Simulation summary

With B3LYP-D4/C-PCM, we obtain for aqueous-phase rupture of the Ge–H bond of GeH3-H by the OH⁻ anion, with the N(CH3)4⁺ cation (with 3 extra water molecules treated explicitly, 1 mol L⁻¹ preassembled etchant, via an associative pathway) (remark: this method missed its lab check; rough, as its top isn't a saddle; ωB97M-V's barriers for Ge and SiGe are far above those from measured etch rates) a Gibbs energy rise at 25 °C (between the two points that set ωB97M-V's barrier) of 130.6 kJ/mol.

With B3LYP-D4/C-PCM, we obtain for the aqueous cleavage of the Si-N bond of Si(CH2SiH3)(OH)2-NHSiH3 (a cluster model of SiCN) by H2F3⁻ (3 further explicit waters, etchant at 1 mol/L, associative path) (remark: this method missed its lab check; ωB97M-V's Si-N barriers are far below those from measured etch rates) a Gibbs energy rise at 25 °C (between the two points that set ωB97M-V's barrier) of 58.4 kJ/mol.

With B3LYP-D4/C-PCM, we obtain for neutral aqueous hydrolysis of TaO(OH)2–OTaO(OH)2 (a cluster mimicking Ta2O5) at the Ta–O bond (hydrolytic cleavage in neat water with 4 additional explicit waters) (remark: this method missed its lab check; the metal has fewer neighbors than in many solids, so may react far more easily than its film; the metal may hold too few waters; ωB97M-V's barriers on metals are below measured ones; forms with a further bridge, which can be much lower, were left out) a Gibbs energy rise at 25 °C (between the two points that set ωB97M-V's barrier) of 62.8 kJ/mol.

Calculations on Ge–Ge bond rupture on H₂O attack in aqueous medium (germanium represented by the cluster Ge(OH)2F–GeH3) (associative route in pure H₂O, 3 explicit waters in addition to the reactants) with B3LYP-D4/C-PCM (remark: this method missed its lab check; ωB97M-V's barriers for Ge and SiGe are far above those from measured etch rates) yield a Gibbs energy rise at 25 °C (between the two points that set ωB97M-V's barrier) of 177.7 kJ/mol.

With B3LYP-D4/C-PCM, we obtain for the aqueous oxidation of the Si-P bond of Si(OH)3-PH2 (a cluster model of phosphorus-doped silicon) by H2O2 (explicit solvation by 3 extra waters, 1 molar etchant, oxidation in more than one elementary step) (remark: this method missed its lab check; a lower path may exist) a Gibbs energy rise at 25 °C (between the two points that set ωB97M-V's barrier) of 93.7 kJ/mol.

Calculations on edge-site SiH-H Si-H oxidation on a ten-atom H-terminated silicon cage (Si(100) cluster model) by H2O2 with HCl, aqueous (3 extra waters included explicitly, relative to the preassociated etchant at 1 M, single-step oxidation path) with B3LYP-D4/C-PCM (remark: this method missed its lab check) yield a Gibbs energy rise at 25 °C (between the two points that set ωB97M-V's barrier) of 110.8 kJ/mol.

With B3LYP-D4/C-PCM, we obtain for the oxidation of the Ge–Si bond in SiGe (modeled by the cluster Ge(SiH3)3-SiH3) by H2O2 combined with NH3 in aqueous solution (3 additional explicit water molecules, 1 M preassociated etchant, stepwise oxidation) (remark: this method missed its lab check; ωB97M-V's barriers for Ge and SiGe are far above those from measured etch rates) a Gibbs energy rise at 25 °C (between the two points that set ωB97M-V's barrier) of 68.1 kJ/mol.

With B3LYP-D4/C-PCM, we obtain for the aqueous cleavage of the Zr-O bond of Zr(OH)3-OZr(OH)3 (a cluster model of ZrO2) by water (4 further explicit waters, in pure water, hydrolysis) (remark: this method missed its lab check; the metal has fewer neighbors than in many solids, so may react far more easily than its film; the metal may hold too few waters; ωB97M-V's barriers on metals are below measured ones; forms with a further bridge, which can be much lower, were left out) a Gibbs energy rise at 25 °C (between the two points that set ωB97M-V's barrier) of 48.7 kJ/mol.

Calculations on the aqueous cleavage of the Si-O bond of Si(OH)2-O in the ring Si(OH)2O(SiH2O)4 (a cluster model of SiO2) by two HF (with 3 extra water molecules treated explicitly, 1 mol L⁻¹ preassembled etchant, via an associative pathway) with B3LYP-D4/C-PCM (remark: this method missed its lab check) yield a Gibbs energy rise at 25 °C (between the two points that set ωB97M-V's barrier) of 58.3 kJ/mol.

With B3LYP-D4/C-PCM, we obtain for the silicon nitride wet-etch step in which H2O cleaves the Si-N bond of the model cluster Si(NH2)2(OH)-NHSiH3 in aqueous solution (no added explicit water, 1 mol L⁻¹ etchant, associative reaction path) (remark: this method missed its lab check; probably overstates the barrier, as another protonated group would leave first; ωB97M-V's Si-N barriers are far below those from measured etch rates) a Gibbs energy rise at 25 °C (between the two points that set ωB97M-V's barrier) of 94.2 kJ/mol.

Calculations on aqueous-phase Si–N bond scission in the SiCN cluster model Si(CH2SiH3)(OH)2-NHSiH3 by HF in the presence of HCl (with 3 extra water molecules treated explicitly, 1 mol L⁻¹ preassembled etchant, via an associative pathway) with B3LYP-D4/C-PCM (remark: this method missed its lab check; ωB97M-V's Si-N barriers are far below those from measured etch rates) yield a Gibbs energy rise at 25 °C (between the two points that set ωB97M-V's barrier) of 37.8 kJ/mol.

With B3LYP-D4/C-PCM, we obtain for the aqueous cleavage of the Sc-O bond of Sc(OH)2(H2O)-OSi(OH)3 (a cluster model of a silicate of Sc) by F⁻ (3 further explicit waters, etchant at 1 mol/L, a path on which the metal first binds the new group) (remark: this method missed its lab check; the metal has fewer neighbors than in many solids, so may react far more easily than its film; the metal may hold too few waters; ωB97M-V's barriers on metals are below measured ones; forms with a further bridge, which can be much lower, were left out) a Gibbs energy rise at 25 °C (between the two points that set ωB97M-V's barrier) of 41.8 kJ/mol.